compound & case & method & work function Φ [eV] \\
\hline
NbWO4 & (100)-cut slab, thickness ≈ 10 Å, indexed as {110} in the underlying tetragonal cell, Se substituted for the outermost O & PBEsol+D3(BJ)-ATM+SOC & 4.5 \\